First-principles data

We ran DSH on Cd2 In1 K1 Se4 (space group I-42m) ((001) biaxial strain, ε_∥ = +3%, ε_⊥ = 0) and found that its calculated VBM–CBM gap is 1.70 eV.

We ran HSE06 on Si3GeC6 (space group Cm) (-0.75% biaxial strain in the (100) plane) and found that its calculated VBM–CBM gap is 1.48 eV.

When Ti2Hf3WC3 (space group P3m1) is calculated with HSE06, the calculated VBM–CBM gap is 0.00 eV.

We ran optB88-vdW on W2NiPt (space group Pmmm) (on the lattice of W2RuPt) and found that its calculated VBM–CBM gap is 0.00 eV.

We ran LDA on Cr7 Mo1 (space group I4/mmm) (under biaxial strain of -2% in the (001) plane) and found that its calculated VBM–CBM gap is 0.00 eV.

When MgSn2S2Se (space group I4/mmm) is calculated with PBE0, the calculated VBM–CBM gap is 1.56 eV.

When aluminum orthotantalate (space group P2/c) (in the AlVO4 lattice) is calculated with HSE06, the calculated VBM–CBM gap is 5.33 eV.

We ran HISS on Au4 Cs2 K1 Rb1 Se4 (space group Imm2) (+2% [100] uniaxial strain, lateral dimensions fixed) and found that its calculated VBM–CBM gap is 2.88 eV.